First-principles data

Hf2Zr3Se7Te3 (P1), P substituting for Se (site 4 of 7), 1 in 14 | GAM (remark: doubtful: it includes the strain energy of another functional's geometry) | energy of substitution: 1.38 eV
tetragonal silver indium sulfide, Zr atom occupying an Ag lattice site, 1 out of 10 | PBEsol | energy of substitution: -0.02 eV
AlAg2NaF6 (No. 148), Sr atom occupying a Na lattice site, 1 out of 4 | LDA (remark: doubtful: it includes the strain energy of another functional's geometry) | energy of substitution: -1.88 eV
CaAu2In (P63/mmc), Sn substituting for In, 1 in 8 | HSE06 (remark: doubtful) | energy of substitution: 0.15 eV
hexagonal GST-147, Lu atom occupying a Sb lattice site (site 1 of 2), 1 out of 12 | rVV10 (remark: doubtful) | energy of substitution: -2.56 eV
beta-CuCNS (No. 186), Hf atom occupying a Cu lattice site, 1 out of 8 | HSE06 | energy of substitution: 2.43 eV
Ni7Nb (No. 187), Au atom occupying a Ni lattice site (site 3 of 3), 1 out of 21 | LDA (remark: doubtful: it includes the strain energy of another functional's geometry) | energy of substitution: 0.52 eV
L21 AlFeCo2, Mn atom occupying a Co lattice site, 1 out of 16 | PBEsol | energy of substitution: 0.69 eV
Al2IrLa (No. 160), Ni atom occupying an Ir lattice site, 1 out of 16 | vdW-DF2 (remark: doubtful: it includes the strain energy of another functional's geometry) | energy of substitution: 1.15 eV
Sn3Ag5Pd4 (No. 156), Li atom occupying an Ag lattice site (site 2 of 5), 1 out of 20 | PBEsol | energy of substitution: -0.69 eV
W3P (C2), As substituting for P, 1 in 8 | MACE-MPA-0 (machine-learned potential) | energy of substitution: 1.49 eV
RhTiAs (No. 157), Mn atom occupying a Ti lattice site, 1 out of 9 | r²SCAN+rVV10 (remark: doubtful: it includes the strain energy of another functional's geometry) | energy of substitution: 1.39 eV
trinickel silicide (No. 221), Bi atom occupying a Si lattice site, 1 out of 8 | HSE06 | energy of substitution: 2.62 eV
Ga4N3As (No. 6), Si atom occupying an As lattice site, 1 out of 4 | SevenNet-0 (machine-learned potential) | energy of substitution: 0.65 eV
Cd3PbSe2Te2 (No. 8), Cl atom occupying a Se lattice site (4-fold site), 1 out of 8 | r²SCAN+rVV10 | energy of substitution: 0.16 eV
ordered GaP0.25Sb0.75 (No. 160), Sn atom occupying a Sb lattice site (site 2 of 3), 1 out of 12 | r²SCAN | energy of substitution: 0.76 eV
VCu2RbS4 (No. 40), Te atom occupying a S lattice site (next to 2 Cu and 1 V), 1 out of 16 | PBEsol | energy of substitution: 1.03 eV
orthorhombic Cu2GeSe3 (Imm2), P substituting for Cu, 1 in 10 | SOGGA11 (remark: doubtful: it includes the strain energy of another functional's geometry) | energy of substitution: 2.34 eV
α′-InAg3 (No. 221), As atom occupying an In lattice site, 1 out of 8 | r²SCAN | energy of substitution: 0.57 eV
SnRh7 (No. 225), Pb atom occupying a Sn lattice site, 1 out of 4 | r²SCAN | energy of substitution: 1.39 eV
akimotoite (magnesium metasilicate), Hf atom occupying a Mg lattice site, 1 out of 14 | AM05 (remark: doubtful: it includes the strain energy of another functional's geometry) | energy of substitution: 5.04 eV
PtIn2 (Fm-3m), Ta substituting for In, 1 in 16 | MACE-MPA-0 (machine-learned potential) | energy of substitution: 0.63 eV
WTaS3Se, P atom occupying a S lattice site (site 1 of 3) in a sheet, 1 out of 18 | PBEsol | energy of substitution: 1.89 eV
Au2Ti (No. 139), Sc atom occupying an Au lattice site, 1 out of 18 | r²SCAN+rVV10 (remark: doubtful: it includes the strain energy of another functional's geometry) | energy of substitution: 0.59 eV
RuCoNiAl3 (P3m1), Si substituting for Al (next to 6 Al, 3 Co, 2 Ni and 3 Ru), 1 in 18 | PET-OMAD-S (machine-learned potential) | energy of substitution: 0.01 eV
geikielite (magnesium titanate), Sr atom occupying a Mg lattice site, 1 out of 14 | PBEsol (remark: doubtful: two programs disagree under PBEsol) | energy of substitution: 0.43 eV
CdHg3SeTe3 (R3m), Sb substituting for Se, 1 in 4 | r²SCAN+D4 | energy of substitution: 1.21 eV
MgAlB4 (P6/mmm), Ag substituting for Mg, 1 in 4 | MS-B86bl | energy of substitution: 1.75 eV
VCo3 (Pm-3m), Au substituting for Co, 1 in 24 | MS-PBEl (remark: doubtful: it includes the strain energy of another functional's geometry) | energy of substitution: 0.95 eV
Nb2O2F3 (No. 15), N atom occupying an O lattice site, 1 out of 8 | r²SCAN+D3(BJ) (remark: doubtful: it includes the strain energy of another functional's geometry) | energy of substitution: 2.49 eV
AlCu4Sc (No. 216), Ga atom occupying an Al lattice site, 1 out of 4 | PBEsol | energy of substitution: 0.10 eV
CoPtNi3Al5 (P4mm), Hg substituting for Al (site 5 of 5), 1 in 20 | r²SCAN | energy of substitution: 2.29 eV